When GaInN2 (P3m1) (strained +1.2% in shear between [0001] and [1-100]) is calculated with PET-OMat-S+D3(BJ) (machine-learned potential) (remark: without LO-TO splitting), the highest optical phonon frequency at Γ is 641 cm^-1.